Computed values

ScGeO in P4/nmm, (100) surface, 5.5 Å film
functional: WC
work function: 3.26 eV

BaZn2AsSb in No. 129, (1 0 0)-oriented surface, 4.8 Å slab
functional: GGA-PBEsol
work function: 3.89 eV

HfPd4In3 in No. 139, (1 0 0)-oriented surface, 9.3 Å slab
functional: GGA-PBEsol
work function: 4.54 eV

Y2RuF2 in No. 139, (1 0 0)-oriented surface, 12.2 Å slab
functional: r²SCAN
work function: 3.10 eV

Mo2RhNi in No. 47, (1 1 0)-oriented surface, 6.6 Å slab
functional: GGA-PBEsol
work function: 5.06 eV

Y5Sc4In4 in No. 87, (1 0 1)-oriented surface, 13.2 Å slab
functional: HSE
work function: 3.21 eV

Nb5Cu in No. 123, (1 0 1)-oriented surface, 12.4 Å slab
functional: SG4
work function: 3.43 eV

trirutile Cr2WO6, (1 0 0)-oriented surface, 6.8 Å slab
functional: GGA-PBEsol
remark: not the ground state
work function: 5.39 eV

RhZn8 in No. 139, (1 1 0)-oriented surface, 11.5 Å slab
functional: LDA
work function: 4.60 eV

Ti3Rh2Pd in No. 123, (1 1 0)-oriented surface, 6.1 Å slab
functional: r²SCAN
work function: 4.20 eV

CuAl4 in No. 166, (11-20)-oriented surface, 11.2 Å slab
functional: LDA
work function: 4.11 eV

WTi2VC4 in R3m, (11-20) surface, 6.0 Å film
functional: HSE12s
work function: 4.08 eV